Calculated properties

We ran r²SCAN on SrLaIr (Cmcm) and found that its density of states within about 0.2 eV of the Fermi level is 0.712 states/eV per atom, its shear modulus (Hill average) is 11.89 GPa, its Young's modulus (Hill average) is 32.17 GPa, its Poisson's ratio (Hill average) is 0.353, its longitudinal speed of sound in a polycrystal is 2.739 km/s and its transverse speed of sound in a polycrystal is 1.307 km/s.
We ran optB88-vdW on Ge3PbC4 (Pm) and found that its density of states within about 0.2 eV of the Fermi level is 0.223 states/eV per atom.
When HfZrCu2 (P4mm) is calculated with r²SCAN+SOC, the density of states within about 0.2 eV of the Fermi level is 0.544 states/eV per atom and the mean Fermi velocity is 4.678 10⁵ m/s.
We ran optB88-vdW on ZrSe (P4/nmm) (on the lattice of ZrS) and found that its density of states within about 0.2 eV of the Fermi level is 0.667 states/eV per atom.